According to r²SCAN, I4/mmm Pt2Si(112) with one adsorbed Cl atom per cell (137 Å² surface cell) has a mean Pt-Cl bond length between added atoms and the substrate of 2.46 Å.